Formula, Symmetry, Method, Result, measured
rhombohedral Lu₂Cr₄GaAl, R-3m, DFT-HSE06, calculated minimum direct energy gap 1.75 eV, -
Rb2PtBr4, P4/mmm, DFT-HSE06, calculated minimum direct energy gap 2.89 eV, -
orthorhombic K₂PtTe, Cmcm, r2SCAN+rVV10, calculated minimum direct energy gap 0.36 eV, -
AgC4N3, Fdd2, DFT-r2SCAN, calculated minimum direct energy gap 3.62 eV, -
rhombohedral Ba₂PbTeO₆, R-3, DFT-HSE06, calculated minimum direct energy gap 4.02 eV, -
SrY2Te4, P2/m, DFT-HSE06, calculated minimum direct energy gap 1.34 eV, -
tetragonal Cd₂SiO₄, I4/mmm, DFT-HSE06, calculated minimum direct energy gap 3.72 eV; ρ 7.22 g/cm³; energy above the lowest-energy combination of other phases 284 meV per atom, -
monoclinic NaHg₂InO₄, C2/m, DFT-r2SCAN, calculated minimum direct energy gap 1.78 eV, -
Na3SbS3, P213, DFT-r2SCAN, calculated minimum direct energy gap 2.88 eV, -
tetragonal Cs₂UO₄, I4/mmm, DFT-HSE06, calculated minimum direct energy gap 3.81 eV, -
hexagonal AcBiBr₆, P-6, DFT-HSE06, calculated minimum direct energy gap 3.33 eV, -
rhombohedral RbSbF₆, R-3, DFT-HSE06, calculated minimum direct energy gap 7.84 eV, -
monoclinic CaNbVO₆, Cm, DFT-HSE06, calculated minimum direct energy gap 4.13 eV, -
Cs3Be2I7, P63, DFT-HSE06, calculated minimum direct energy gap 4.06 eV; calculated E_g^SOC 3.78 eV, -
tetragonal Bi₂O₂Se, I4/mmm, DFT-HSE06, calculated minimum direct energy gap 2.19 eV; ρ 9.55 g/cm³; energy above the lowest-energy combination of other phases -29 meV per atom, -
cubic PtSeS, F-43m, DFT-HSE06, calculated minimum direct energy gap 1.83 eV, -
trigonal CaMn₂Bi₂, P-3m1, DFT-HSE06, calculated minimum direct energy gap 1.15 eV, -
orthorhombic Sr₂Nb₂O₇, Cmc2₁, DFT-HSE06, calculated minimum direct energy gap 4.41 eV, band gap = 3.9 eV (layered perovskite)
rhombohedral BiBr₃, R-3, DFT-HSE06, calculated minimum direct energy gap 3.52 eV; calculated E_g^SOC 2.60 eV, -
orthorhombic AgCuSe, Cmcm, DFT-HSE06, calculated minimum direct energy gap 0.96 eV; ρ 6.57 g/cm³; energy above the lowest-energy combination of other phases 7 meV per atom, AgCuSe (eucairite): density = 7.7 g/cm³
monoclinic CaTiSiO₅, C2/c, DFT-HSE06, calculated minimum direct energy gap 4.80 eV, -
stannite Cu2CdSnSe4, I-42m, DFT-HSE06, calculated minimum direct energy gap 0.63 eV, band gap = 0.89 eV (tetragonal)
trigonal AgScTe₂, P3m1, HSE06+D3, calculated minimum direct energy gap 1.66 eV; ρ 6.13 g/cm³; energy above the lowest-energy combination of other phases 73 meV per atom, -
BaSb2O4, C2/m, DFT-HSE06, calculated minimum direct energy gap 4.30 eV, -